At the DFT (r2SCAN) level, Ge4P5N3 [R3] shows a density of states N(E) averaged over approximately E$_F$ ± 0.4 eV of 0.169 states/eV per atom.
At the HISS level, the (010) facet of NbRhO$_4$ [P2/c, #13] (11.4-Å-thick slab) (remark: doubtful: it includes the strain energy of another functional's geometry) shows a γ$_{surf}$ of 1.65 J/m^2.
At the optB86b-vdW level, L12 Pt3Sn [Pm-3m] shows a density of states N(E) averaged over approximately E$_F$ ± 0.4 eV of 0.344 states/eV per atom.
At the hybrid DFT (HSE06) level, the (001) facet of Nb$_2$ScO$_6$ [P2$_1$/c, #14] (11.3-Å-thick slab) (remark: doubtful: it includes the strain energy of another functional's geometry) shows a γ$_{surf}$ of 0.58 J/m^2.
At the HSEsol level, N on the O site (N$_\text{O}$) in Na$_2$H$_4$AlO$_4$Cl [P4/nmm, #129] (sublattice concentration 1/16) (remark: doubtful) shows a theoretical largest energy gap near the Fermi level of 3.402 eV.
At the DFT-LDA level, the (110) facet of Ca$_2$Ge$_3$O$_8$ [C2/m, #12] (15.4-Å-thick slab) (remark: doubtful: it includes the strain energy of another functional's geometry) shows a γ$_{surf}$ of 1.35 J/m^2.
At the DFT (PBEsol) level, the (001) facet of TiGe [Cmcm, #63] (9.2-Å-thick slab) shows a workfunction of 3.99 eV.
According to hybrid DFT (HSE06), the (100) surface of Ta3Mo5 [I4/mmm] (11.2 Å film) (remark: doubtful: it includes the strain energy of another functional's geometry) has a γ$_{surf}$ of 3.12 J/m^2.